Simulation summary

r2SCAN+rVV10 gives TiNb2 (space group P2_1/m) a shear modulus of 30 GPa and a Young's modulus of 84 GPa.
DFT-r2SCAN gives Mg2Si (magnesium silicide) (space group R-3) a density of 1.76 g/cm³, an energy above competing phases of 211 meV/atom, a cohesive energy of 2.69 eV/atom and a states at Fermi level of 0.44 per eV per atom. In the lab, Mg2Si (fluorite, Fm-3m) shows a density of 1.94 g/cm³ (293 K).
the Bethe-Salpeter equation (on r2SCAN's bands, from G0W0's gap) gives ordered RbBr0.5Cl2.5 (space group P2_1/m) (gap: G0W0) a calculated photon energy of the first bright exciton (counted from G0W0's gap) of 4.46 eV.
DD-RSH-CAM with spin-orbit coupling gives NaNbO2 (space group P6_3/mmc) a calculated excess of the least direct gap over the band gap by DD-RSH-CAM of 0.10 eV.
HSE06+D3 gives Te4O9 (space group P-3) an energy of formation of -0.93 eV per atom.
DFT-HSE06 gives BaMgPd2O6 (space group P-31m) (temperature: 300) a lattice thermal conductivity along c at 300 K by the Boltzmann equation in HSE06 of 2.46 W/(m K).
r2SCANh gives TaWSi4 (space group F222) a net moment of 0.00 μB per atom.
DFT-HSE06 predicts that LiZnGaGeP2S2 (space group P-42_1m) has a net moment of 0.00 μB per atom.